Computed values

GGA-PBE run on SrHF (strontium hydride fluoride) (F-43m, #216), +0.75% biaxial strain in the (001) plane finished: computed E_g (direct) = 4.705 eV
PBE+D3(BJ) run on GaScS3, sheet finished: computed E_g (direct) = 1.410 eV